Computed values

With rMS-RPBEl, we obtain for orthorhombic CrPdO4 in Cmmm (FM configuration) a magnetization M of 0.32 μ_B/atom.